Calculated properties

Formula	System	Functional	Remark	Shortest bond from adsorbate Ni to surface Si [Å]	Shortest bond from adsorbate C to surface Si [Å]	Shortest bond from adsorbate C to surface Ni [Å]	Longest Ni-C bond length within the adsorbate [Å]	Longest C-C bond length within the adsorbate [Å]
Ni(CH2CHCH2)2 adsorbed on Ni/Si-terminated NiSi(111) precovered with 5.2 Cl per nm²	1.16 nm² cell	rev-vdW-DF2	the layer rearranges into a higher form than its reference, and a lower one may exist; the search may have missed a lower arrangement of the layer	2.23	1.94	2.24	2.27	1.49